DFT results

Zr2ZnAl2 (C2/m) by r2SCAN => nearest-neighbour bond length d(Zn–Al) 2.45 Å, nearest-neighbour bond length d(Zr–Al) 2.85 Å